monoclinic InGaZnO<sub>4</sub> (IGZO) (space group P2/m, No. 10), complex formed by substitutional Sn on the Ga site and a Zn-on-Ga antisite defect (SnGa–ZnGa), cation-ordered cell, M = 1 μB at charge +1, M = 0 μB at charge 0 by r2SCAN meta-GGA (remark: one charge would lose its carrier to a band; depends on the cell's size; this method missed its lab check) → (0/+) thermodynamic transition level above the valence band edge -0.10 eV, (0/+) thermodynamic transition level below the conduction band edge 1.89 eV